Computed values

InAlP2 [P-4m2], biaxially strained by +2.4% in the (100) plane
functional: PBE+D3(BJ)
calculated direct band gap: 1.426 eV
experiment: Al0.5In0.5P (alloy, F-43m): smallest direct gap = 2.61 eV (film, 6e+17 carriers per cm³, p-type cladding layer in laser structure, photoreflectance)

InAlPAs [P3m1], biaxially strained by +0.75% in the (0001) plane
functional: HSE06@PBE
calculated direct band gap: 1.923 eV

2H-SiC [P63mc], +3% biaxial strain in the (0001) plane, other dimensions held
functional: GW (G₀W₀@PBE)
calculated direct band gap: 4.587 eV
experiment: unstrained SiC (cubic, F-43m): smallest direct gap = 6.0 eV (300 K)

MgZnSe2 [P3m1]
functional: r²SCAN
calculated direct band gap: 2.244 eV